PBEsol run on Sr-substituted rocksalt MgO (8 Sr_Mg per 16-f.u. cell), one quasi-random cell, stress-free (remark: not checked against measurements) finished: energy relative to 0.5 rock-salt MgO + 0.5 rock-salt SrO = 373.2 meV per formula unit